DFT results

| Formula | Symmetry | Functional | Remark | CBM effective mass [m0] |
|---|---|---|---|---|
| HfSnPtSe6 | Cm | DFT (LDA) | doubtful | 0.96 |
| monoclinic In4Bi3LaO12 | Pm, #6 | DFT-r2SCAN | - | 0.99 |